tetragonal Al₂Cu₂Ca (space group P4/nmm), (100) slab, thickness t = 8.3 Å by HSE06 hybrid DFT (remark: doubtful) -> electronic DOS in a window of about ±0.2 eV centered on the Fermi energy 0.337 states/eV per atom
La4Zn3Bi8 (space group Fmm2), neutral La interstitial, 30-atom cell by vdW-DF3-opt2 -> calculated energy gap between occupied and unoccupied states 0.000 eV
rhombohedral CaBaSbBr (space group R3̄m), neutral Ca monovacancy (VCa), 32 atoms per supercell by r2SCAN meta-GGA -> calculated max. energy gap near E_F 1.676 eV, calculated energy gap between occupied and unoccupied states 0.148 eV
monoclinic ZnHgCd₂Te₄ (space group Pm) by r2SCAN meta-GGA -> unit cell dimension a 7.480 Å, b lattice parameter 4.540 Å, c-axis lattice parameter 7.900 Å
CoNi4 (space group I4/m), (110) surface, 7.8 Å film by HSE06 hybrid DFT -> electronic DOS in a window of about ±0.2 eV centered on the Fermi energy 0.296 states/eV per atom, spin polarization near the Fermi level -14.46 %, largest local spin magnetic moment μ_spin 2.159 μ_B
Ca2LaCu4Ga2 (space group C2/m) by r2SCAN meta-GGA -> unit cell dimension a 10.46 Å, b lattice parameter 4.272 Å, c-axis lattice parameter 8.245 Å, ρ 5.635 g/cm3, mean nearest-neighbour distance 2.652 Å, conventional unit cell angle β 101.3 deg
tetragonal Ag₂Pd₉Cr (space group P4/mmm), Cu-on-Pd substitution (CuPd) (site 1 of 4), substituted fraction x = 1/18 by HISS (remark: not the ground state) -> electronic DOS in a window of about ±0.4 eV centered on the Fermi energy 0.364 states/eV per atom, spin polarization near the Fermi level 23.91 %, M_tot per cell 4.871 μ_B, largest local spin magnetic moment μ_spin 3.666 μ_B
tetragonal PbPd₂La₂ (space group P4/mbm), Au-on-Pd substitution (AuPd), substituted fraction x = 1/12 by r2SCAN meta-GGA -> electronic DOS in a window of about ±0.4 eV centered on the Fermi energy 0.554 states/eV per atom
rhombohedral LaNaSe₂ (space group R3̄m), (112̄0) slab, thickness t = 13.0 Å by DFT (PBEsol) -> E_vac − E_VBM 4.55 eV
grossite (monocalcium dialuminate), C-on-O substitution (CO) (site 1 of 4), substituted fraction x = 1/28 by rMS-RPBEl (remark: doubtful: it includes the strain energy of another functional's geometry) -> substitution energy E_sub 8.18 eV
Nb2Pd9Bi (space group P4/mmm), neutral Pd-on-Nb antisite, 24-atom cell by r2SCAN meta-GGA -> electronic DOS in a window of about ±0.4 eV centered on the Fermi energy 0.496 states/eV per atom
Nb2Pd9Sb (space group P4/mmm), neutral Pd vacancy (site 2 of 4), 24-atom cell, from the pure elements by r2SCAN+rVV10+SOC -> formation enthalpy 2.41 eV
rhombohedral ZnRh₄Zr₂Sc (space group R3̄m), Au-on-Zn substitution (AuZn), substituted fraction x = 1/4 by r2SCAN meta-GGA -> substitution energy E_sub 0.16 eV
hexagonal In₃AgRh₂La₃ (space group P6̄2m) by r2SCAN+rVV10 -> volume 23.6 A^3/atom
Ni3Cu (space group R-3m), (11-20) surface, 3.7 Å film by HSE06 hybrid DFT -> calculated bandgap 0.00 eV
CoRu3GeSi3 (space group R3) by DFT (PBEsol) -> volume 12.7 A^3/atom
triclinic Cu₄Pt₅ (space group P1), Zn-on-Cu substitution (ZnCu) (site 1 of 4), substituted fraction x = 1/16 by DFT (PBEsol) -> substitution energy E_sub -0.74 eV
cubic Bi₃Y₄ (space group I4̄3d), Sb-on-Bi substitution (SbBi), substituted fraction x = 1/12 by HSE06 hybrid DFT -> substitution energy E_sub -0.61 eV
tetragonal Rh₂LaSiP (space group I4mm) by SOGGA -> volume 16.4 A^3/atom
orthorhombic cadmium monosulfide (space group Pmmn), (010) slab, thickness t = 6.4 Å by r2SCAN meta-GGA -> E_vac − E_VBM 6.15 eV; vs observed: CdS (phase not stated): ionisation energy 7.26 eV (photothreshold)
cubic ZnPtIrSc (space group F4̄3m) by r2SCAN meta-GGA -> unit cell dimension a 6.265 Å, ρ 13.44 g/cm3, mean nearest-neighbour distance 2.713 Å, average distance between Ir and its 8 nearest neighbours 2.713 Å
rhombohedral Al₃NiCo₃ (space group R3m), Ru-on-Co substitution (RuCo) (site 1 of 3), Ru doping level: 16.7% by SOGGA11 -> electronic DOS in a window of about ±0.4 eV centered on the Fermi energy 1.089 states/eV per atom, spin polarization near the Fermi level -35.83 %, largest local spin magnetic moment μ_spin 1.169 μ_B
trigonal AlMo₂ (space group P3̄m1), (101̄1) slab, thickness t = 6.6 Å by HSE12s -> electronic DOS in a window of about ±0.2 eV centered on the Fermi energy 0.407 states/eV per atom
monoclinic zirconium disilicide (space group P2₁/m) by AM05 -> electronic DOS in a window of about ±0.4 eV centered on the Fermi energy 0.266 states/eV per atom